Calculated properties

compound & space group & case & theory & remark & pair interaction energy (negative = attractive) [eV] \\
\hline
Zr3PTe14 & Cm & middle pair & LDA & doubtful: it includes the strain energy of another functional's geometry & -0.042 \\